B3LYP-D4/C-PCM with no outer waters predicts that the [VF5(OH)]²⁻ anion in water (doublet state, octahedral geometry) has a shortest bond length from V to F of 1.838 Å, a longest bond length from V to F of 1.930 Å and a bond length from V to hydroxide of 1.874 Å.